Simulation summary

r2SCAN run on KInSe2O6 in Pnma finished: magnitude of CQ(In) = 29.6 MHz, max. NQR freq. (In) = 4.89 MHz
r2SCAN+U run on FeBe2F6 in C2/c finished: magnetic moment per atom = 0.44 μB/atom
r2SCAN+rVV10 run on GaPbBrCl4 in C2/m finished: mean net atomic charge of Pb from Bader analysis = 1.28 e, mean net atomic charge of Ga from Bader analysis = 1.66 e, mean net atomic charge of Br from Bader analysis = -0.54 e, mean net atomic charge of Cl from Bader analysis = -0.60 e
r2SCAN run on NiCo2Fe8 in C2/m finished: magnetic polarization J = 2.44 T, spin polarization of the density of states at the Fermi level = -44 %
r2SCAN run on GaZn4Ag in C2/m finished: electric field gradient (EFG) Vzz at silver nuclei = 7.10 ×10²¹ V/m², silver electric field gradient (EFG) asymmetry parameter = 0.09, electric field gradient (EFG) Vzz at gallium nuclei = 8.70 ×10²¹ V/m², gallium electric field gradient (EFG) asymmetry parameter = 0.11, magnitude of CQ(Ga) = 36.0 MHz, max. NQR freq. (Ga) = 18.0 MHz
r2SCAN run on MgPtSn2 in P21/m finished: DOS at EF with SOC = 0.30 per eV per atom
r2SCAN run on Fe2MoV3 in P4/mmm finished: product of resistivity and electron mean free path along the least favourable axis = 8.61 ×10⁻¹⁶ Ω m², spin polarization of the current = -13 %
r2SCAN run on PmRb3F6 in P2_1/c finished: effective hole mass parallel to b = 15 m0, valence-band hole effective mass at an angle of 7° to a = 19 m0, effective mass of holes at 7° to the ab-plane normal = 27 m0
r2SCAN run on SrTiH5 in Pnma finished: magnetic moment per atom = 0.00 μB/atom
r2SCAN+rVV10 run on Cs3RbK2As2 in P3m1 finished: formation energy = -0.47 eV per atom
r2SCAN+rVV10 run on antifluorite rubidium telluride finished: conduction-band density-of-states effective mass = 0.31 m0, effective density of states in the conduction band at 300 K = 4.4e+18 cm^-3, energy offset of the second conduction band from the first = 2.44 eV, hole eff. mass = 8.6 m0, hole DOS mass mdh = 21 m0, effective density of states at the valence band edge at 300 K = 2.5e+21 cm^-3
r2SCAN+rVV10 run on Sr8AgN2 in C2/m finished: calculated electronic band gap = 0.00 eV
r2SCAN run on Sn2Ru2YLa in Cm finished: rigidity modulus = 38.4 GPa, E = 98.8 GPa, Poisson ratio = 0.29, theoretical density = 7.92 g/cm³, incompressibility K = 77.1 GPa, universal anisotropy index A^U = 0.65
r2SCAN+rVV10 run on Ca3BiP in P2/m finished: mean net atomic charge of Ca from Bader analysis = 1.39 e, mean net atomic charge of Bi from Bader analysis = -2.03 e, mean net atomic charge of P from Bader analysis = -2.14 e
r2SCAN run on AlIn2Sc5 in I4/mmm finished: magnetic polarization J = 0.23 T, spin polarization of the density of states at the Fermi level = 30 %
r2SCAN run on MnNi2Ge in P4/mmm finished: K0 = 163 GPa
r2SCAN run on La3Ni4 in Immm finished: cell volume per atom = 21.2 Å^3/atom
r2SCAN+rVV10 run on ZrAgCl6 in C2/m finished: hole DOS mass mdh = 5.9 m0, effective density of states at the valence band edge at 300 K = 3.6e+20 cm^-3, VB1–VB2 splitting in the spin channel of the VBM = 0.14 eV
r2SCAN+U run on NpIn2I4Br2 in C2/m finished: magnitude of the spin contribution to the neptunium magnetic moment in the presence of SOC = 2.90 μ_B
r2SCAN run on Am4NiCu3 in Pm finished: DOS at EF with SOC = 1.19 per eV per atom
r2SCAN run on Ti2MnLi3S6 in C2/m finished: effective hole mass parallel to b = 1.0 m0, valence-band hole effective mass at an angle of 8° to a = 6.4 m0, effective mass of holes at 8° to the ab-plane normal = 32 m0
r2SCAN shifted to the HSE06 gap run on Y2LaN3 in C2/m finished: calculated excess of the optical onset over the energy gap = 0.13 eV, photon energy at which the direct absorption coefficient reaches 10 μm⁻¹ = 1.38 eV, direct absorption coefficient at 589 nm = 18 per μm, photovoltaic efficiency limit of a 0.5 μm film from direct optical transitions = 28.5 %
r2SCAN shifted to the HSE06 gap run on NbCoSn in F-43m finished: n(0) = 4.62, electronic part of the relative permittivity (εel) = 21.4, refractive index at 589 nm = 7.60, photon energy at which the direct absorption coefficient reaches 1 μm⁻¹ = 1.69 eV, calculated excess of the optical onset over the energy gap = 0.25 eV, photon energy at which the direct absorption coefficient reaches 10 μm⁻¹ = 1.91 eV
r2SCAN+rVV10 run on Ir2Sr3Sb3 in Cmcm finished: cell volume per atom = 26.3 Å^3/atom